crystal  system  theory  remark  result
isolated system of one neutral tellurium atom and one neutral xenon atom  lowest-energy state found, with respect to the isolated atoms  scalar-relativistic PBE0  not checked against measurements  interatomic potential at 3.75 Å 0.010 eV
isolated system of one neutral vanadium atom and one neutral iodine atom  lowest-energy state found, with respect to the isolated atoms  scalar-relativistic CCSD(T)  not checked against measurements  interatomic potential at 0.9 Å 267.3 eV; interatomic potential at 1 Å 178.3 eV; interatomic potential at 1.1 Å 117.9 eV; interatomic potential at 1.2 Å 77.71 eV; interatomic potential at 1.3 Å 52.11 eV; interatomic potential at 1.4 Å 34.78 eV
isolated system of one neutral carbon atom and one neutral osmium atom  lowest-energy state found, with respect to the isolated atoms  scalar-relativistic r2SCAN  not checked against measurements; lacks spin-orbit coupling, which matters here  interatomic potential at 1.4 Å -4.039 eV; interatomic potential at 1.5 Å -5.962 eV
isolated system of one neutral vanadium atom and one neutral germanium atom  lowest-energy state found, with respect to the isolated atoms  scalar-relativistic Hartree-Fock  not checked against measurements  interatomic potential at 0.25 Å 7946.0 eV; interatomic potential at 0.3 Å 5160.0 eV; interatomic potential at 0.35 Å 3545.6 eV; interatomic potential at 0.4 Å 2516.9 eV; interatomic potential at 0.45 Å 1743.6 eV; interatomic potential at 0.5 Å 1236.2 eV
isolated system of one neutral magnesium atom and one neutral calcium atom  lowest-energy state found, with respect to the isolated atoms  scalar-relativistic LDA  not checked against measurements  interatomic potential at 2.6 Å 0.853 eV; interatomic potential at 2.8 Å 0.333 eV; interatomic potential at 3 Å 0.023 eV; interatomic potential at 3.25 Å -0.176 eV; interatomic potential at 3.5 Å -0.252 eV
isolated system of one neutral nitrogen atom and one neutral phosphorus atom  lowest-energy state found, with respect to the isolated atoms  scalar-relativistic r2SCAN  not checked against measurements  interatomic potential at 0.35 Å 752.0 eV; interatomic potential at 0.4 Å 531.8 eV; interatomic potential at 0.45 Å 386.6 eV; interatomic potential at 0.5 Å 288.6 eV; interatomic potential at 0.6 Å 172.9 eV; interatomic potential at 0.7 Å 110.6 eV
an isolated pair of neutral Br and Os atoms  lowest electronic state found, relative to the separate atoms  scalar-relativistic PBE0  not checked against measurements  interatomic potential at 0.35 Å 9065.6 eV; interatomic potential at 0.4 Å 6214.7 eV; interatomic potential at 0.45 Å 4385.9 eV; interatomic potential at 0.5 Å 3132.4 eV; interatomic potential at 0.6 Å 1638.3 eV; interatomic potential at 0.7 Å 921.5 eV
isolated system of one neutral hydrogen atom and one neutral rubidium atom  lowest-energy state found, with respect to the isolated atoms  scalar-relativistic MP2  not checked against measurements; less sure, as one determinant describes the pair poorly  interatomic potential at 0.7 Å 39.60 eV
isolated system of one neutral germanium atom and one neutral niobium atom  lowest-energy state found, with respect to the isolated atoms  scalar-relativistic Hartree-Fock  not checked against measurements  interatomic potential at 0.7 Å 619.1 eV; interatomic potential at 0.8 Å 373.5 eV; interatomic potential at 0.9 Å 237.4 eV; interatomic potential at 1 Å 155.2 eV; interatomic potential at 1.1 Å 102.2 eV; interatomic potential at 1.2 Å 67.44 eV
isolated system of one neutral calcium atom and one neutral zirconium atom  lowest-energy state found, with respect to the isolated atoms  scalar-relativistic PBE0  not checked against measurements  interatomic potential at 0.6 Å 828.9 eV; interatomic potential at 0.7 Å 509.5 eV; interatomic potential at 0.8 Å 319.8 eV; interatomic potential at 0.9 Å 200.9 eV; interatomic potential at 1 Å 130.5 eV; interatomic potential at 1.1 Å 86.13 eV
isolated system of one neutral ruthenium atom and one neutral platinum atom  lowest-energy state found, with respect to the isolated atoms  scalar-relativistic Hartree-Fock  not checked against measurements; lacks spin-orbit coupling, which matters here  interatomic potential at 1.1 Å 154.4 eV; interatomic potential at 1.2 Å 95.70 eV; interatomic potential at 1.3 Å 60.18 eV; interatomic potential at 1.4 Å 38.62 eV; interatomic potential at 1.5 Å 24.96 eV; interatomic potential at 1.6 Å 16.39 eV
isolated system of one neutral zinc atom and one neutral tin atom  lowest-energy state found, with respect to the isolated atoms  scalar-relativistic r2SCAN  not checked against measurements  interatomic potential at 2.2 Å -0.278 eV; interatomic potential at 2.4 Å -0.757 eV
an isolated pair of neutral Mn and Tc atoms  lowest electronic state found, relative to the separate atoms  scalar-relativistic LDA  not checked against measurements  interatomic potential at 1.2 Å 27.56 eV; interatomic potential at 1.3 Å 12.74 eV; interatomic potential at 1.4 Å 4.169 eV; interatomic potential at 1.5 Å -0.506 eV; interatomic potential at 1.6 Å -2.838 eV; interatomic potential at 1.8 Å -3.951 eV
isolated system of one neutral phosphorus atom and one neutral argon atom  lowest-energy state found, with respect to the isolated atoms  scalar-relativistic ωB97M-V  not checked against measurements  interatomic potential at 1.6 Å 7.141 eV; interatomic potential at 1.8 Å 3.775 eV; interatomic potential at 2 Å 2.357 eV; interatomic potential at 2.2 Å 1.765 eV; interatomic potential at 2.4 Å 1.192 eV; interatomic potential at 2.6 Å 0.647 eV
isolated system of one neutral chlorine atom and one neutral thallium atom  lowest-energy state found, with respect to the isolated atoms  scalar-relativistic PBE0  not checked against measurements  interatomic potential at 0.3 Å 8031.6 eV; interatomic potential at 0.35 Å 5420.7 eV; interatomic potential at 0.4 Å 3769.6 eV; interatomic potential at 0.45 Å 2681.1 eV; interatomic potential at 0.5 Å 1954.1 eV; interatomic potential at 0.6 Å 1109.2 eV
isolated system of one neutral oxygen atom and one neutral lutetium atom  lowest-energy state found, with respect to the isolated atoms  scalar-relativistic MP2  not checked against measurements  interatomic potential at 1.1 Å 21.91 eV; interatomic potential at 1.2 Å 10.08 eV; interatomic potential at 1.3 Å 2.549 eV; interatomic potential at 1.4 Å -2.236 eV; interatomic potential at 1.5 Å -5.136 eV
isolated system of one neutral lithium atom and one neutral magnesium atom  lowest-energy state found, with respect to the isolated atoms  scalar-relativistic LDA  not checked against measurements  interatomic potential at 2 Å 1.033 eV; interatomic potential at 2.2 Å 0.371 eV; interatomic potential at 2.4 Å -0.022 eV; interatomic potential at 2.6 Å -0.234 eV
isolated system of one neutral calcium atom and one neutral silver atom  lowest-energy state found, with respect to the isolated atoms  scalar-relativistic MP2  not checked against measurements  interatomic potential at 0.3 Å 6512.9 eV; interatomic potential at 0.35 Å 4384.4 eV; interatomic potential at 0.4 Å 3068.2 eV; interatomic potential at 0.45 Å 2219.0 eV; interatomic potential at 0.5 Å 1646.4 eV; interatomic potential at 0.6 Å 958.7 eV
isolated system of one neutral potassium atom and one neutral cobalt atom  lowest-energy state found, with respect to the isolated atoms  scalar-relativistic CCSD(T)  not checked against measurements  interatomic potential at 0.2 Å 9684.5 eV; interatomic potential at 0.25 Å 6026.7 eV; interatomic potential at 0.3 Å 3888.9 eV; interatomic potential at 0.35 Å 2602.3 eV; interatomic potential at 0.4 Å 1814.6 eV; interatomic potential at 0.45 Å 1316.3 eV
isolated system of one neutral copper atom and one neutral molybdenum atom  lowest-energy state found, with respect to the isolated atoms  scalar-relativistic MP2  not checked against measurements  interatomic potential at 2.2 Å -1.021 eV
an isolated pair of neutral V and Kr atoms  lowest electronic state found, relative to the separate atoms  scalar-relativistic LDA  not checked against measurements  interatomic potential at 0.6 Å 796.5 eV; interatomic potential at 0.7 Å 487.4 eV; interatomic potential at 0.8 Å 304.6 eV; interatomic potential at 0.9 Å 191.2 eV; interatomic potential at 1 Å 122.7 eV; interatomic potential at 1.1 Å 80.47 eV
isolated system of one neutral manganese atom and one neutral palladium atom  lowest-energy state found, with respect to the isolated atoms  scalar-relativistic ωB97M-V  not checked against measurements  interatomic potential at 1.2 Å 45.73 eV; interatomic potential at 1.3 Å 29.36 eV; interatomic potential at 1.4 Å 19.37 eV; interatomic potential at 1.5 Å 12.10 eV; interatomic potential at 1.6 Å 7.185 eV; interatomic potential at 1.8 Å 1.742 eV
isolated system of one neutral titanium atom and one neutral gallium atom  lowest-energy state found, with respect to the isolated atoms  scalar-relativistic CCSD(T)  not checked against measurements  interatomic potential at 0.25 Å 7476.7 eV; interatomic potential at 0.3 Å 4836.7 eV; interatomic potential at 0.35 Å 3309.7 eV; interatomic potential at 0.4 Å 2366.9 eV; interatomic potential at 0.45 Å 1675.3 eV; interatomic potential at 0.5 Å 1183.4 eV
an isolated pair of neutral Cr and Ag atoms  lowest electronic state found, relative to the separate atoms  scalar-relativistic r2SCAN  not checked against measurements  interatomic potential at 0.6 Å 1017.2 eV; interatomic potential at 0.7 Å 563.7 eV; interatomic potential at 0.8 Å 328.9 eV; interatomic potential at 0.9 Å 201.1 eV; interatomic potential at 1 Å 127.0 eV; interatomic potential at 1.1 Å 81.97 eV